DFT results

An Al atom (bonded to 5 O at 1.80 to 2.00 Å; bonded to the added O; 3.5 Å into the amorphous Al2O3 from the interface) at interstitial O (charge -2; 1.8 Å into the amorphous Al2O3 from the interface) in a stack of a-Al2O3 on a-InGaZnO4 was studied in r²SCAN ΔSCF on HSE06 geometries (remark: atoms' shifts narrowly missed their lab check; one small model of the interface; includes a wider rearrangement of the stack; atoms move off their sites; the frozen core made Al's shifts 12% off in test molecules), where its Al 2p binding energy shift with respect to the same atom without the defect equals -0.19 eV.
Within r²SCAN ΔSCF, Re replacing Al in wurtzite AlN (P63mc) (charge +4, atom: Al with 4 N at 1.85 to 2.07 Å, 3.2 Å from the defect) (remark: such values missed their lab check, which had only other elements) is found to have an Al 2p core-level shift relative to the perfect crystal of 2.17 eV, an initial-state contribution to the Al 2p core-level shift relative to the perfect crystal of 2.21 eV and a final-state relaxation contribution to the Al 2p BE shift from the perfect-lattice value of -0.04 eV.